DFT results

Within r2SCAN+SOC, pyrite-type NiAs2 (space group Pa-3) (remark: The undoped crystal's own electrons and holes change the coefficient by 10 μV/K or more up to 10²¹ per cm³ at 300 K, up to 10²¹ at 600 K and up to 10²¹ at 900 K, and the second set's often at heavier doping and lower temperature too. Those values hang on the overlap, and on giving electrons and holes the same relaxation time. r2SCAN can close a real gap. HSE06 gives these bands no gap) is found to have a undoped carriers of each sign (300 K) of 7e+20 per cm³, a undoped carriers of each sign (600 K) of 8.1e+20 per cm³ and a undoped carriers of each sign (900 K) of 9.7e+20 per cm³.
Within HSE06+SOC, AgGe₂As₃ (space group Cc) is found to have a undoped carriers of each sign (300 K) of 1.6e+19 per cm³, a undoped carriers of each sign (600 K) of 2.9e+19 per cm³ and a undoped carriers of each sign (900 K) of 5.2e+19 per cm³.
Within r2SCAN+SOC, Ag2HgSiSeS3 (space group Cm) (remark: The undoped crystal's own electrons and holes change the coefficient by 10 μV/K or more up to 10¹⁸ per cm³ at 600 K and up to 10¹⁹ at 900 K, and the second set's often at heavier doping and lower temperature too. Those values, of which some even have their sign reversed, hang on the gap, and on giving electrons and holes the same relaxation time. r2SCAN usually makes a gap too narrow. HSE06 gives these bands a gap of 1.33 eV) is found to have a undoped carriers of each sign (600 K) of 5.1e+16 per cm³ and a undoped carriers of each sign (900 K) of 9.1e+17 per cm³.
Cd₅OS₄ (space group I-4m2) was studied in r2SCAN+SOC (remark: The undoped crystal's own electrons and holes change the coefficient by 10 μV/K or more up to 10¹⁸ per cm³ at 900 K, and the second set's often at heavier doping and lower temperature too. Those values hang on the gap, and on giving electrons and holes the same relaxation time. r2SCAN usually makes a gap too narrow. HSE06 gives these bands a gap of 1.72 eV), where its undoped carriers of each sign (900 K) equals 4.7e+16 per cm³.
bismuth disulfide (space group P2₁) was studied in HSE06+SOC, where its undoped carriers of each sign (600 K) equals 5.6e+15 per cm³ and its undoped carriers of each sign (900 K) equals 2.9e+17 per cm³.
Within HSE06+SOC, chalcopyrite ZnSiSb₂ is found to have a undoped carriers of each sign (600 K) of 1.8e+15 per cm³ and a undoped carriers of each sign (900 K) of 1.1e+17 per cm³.
Bi2TeI (space group R-3m) was studied in r2SCAN+SOC (remark: The undoped crystal's own electrons and holes change the coefficient by 10 μV/K or more up to 10²⁰ per cm³ at 300 K, up to 10²⁰ at 600 K and up to 10²¹ at 900 K, and the second set's often at heavier doping and lower temperature too. Those values, of which some even have their sign reversed, hang on the overlap, and on giving electrons and holes the same relaxation time. r2SCAN can close a real gap. HSE06 gives these bands no gap), where its undoped carriers of each sign (300 K) equals 5.4e+19 per cm³, its undoped carriers of each sign (600 K) equals 1.2e+20 per cm³ and its undoped carriers of each sign (900 K) equals 2e+20 per cm³.
Ag₂HgSiTeSe₃ (space group Cm) was studied in r2SCAN+SOC (remark: The undoped crystal's own electrons and holes change the coefficient by 10 μV/K or more up to 10¹⁹ per cm³ at 600 K and up to 10²⁰ at 900 K, and the second set's often at heavier doping and lower temperature too. Those values, of which some even have their sign reversed, hang on the gap, and on giving electrons and holes the same relaxation time. r2SCAN usually makes a gap too narrow. HSE06 gives these bands a gap of 0.81 eV), where its undoped carriers of each sign (300 K) equals 1.5e+16 per cm³, its undoped carriers of each sign (600 K) equals 1.1e+18 per cm³ and its undoped carriers of each sign (900 K) equals 6.1e+18 per cm³.
Within r2SCAN+SOC, ordered Cd₀.₅Zn₀.₅Te (space group Cm) is found to have a undoped carriers of each sign (600 K) of 9.7e+13 per cm³ and a undoped carriers of each sign (900 K) of 9.6e+15 per cm³.
Within HSE06+SOC, RbAuTe (space group Pmma) is found to have a undoped carriers of each sign (900 K) of 1.1e+16 per cm³.
Within HSE06+SOC, RuAl₂ (space group Fddd) is found to have a undoped carriers of each sign (300 K) of 2.2e+14 per cm³, a undoped carriers of each sign (600 K) of 1.8e+17 per cm³ and a undoped carriers of each sign (900 K) of 2.4e+18 per cm³.
Ba₂CaIn₂O₆ (space group I4/mmm) was studied in r2SCAN+SOC, where its undoped carriers of each sign (900 K) equals 5.5e+15 per cm³.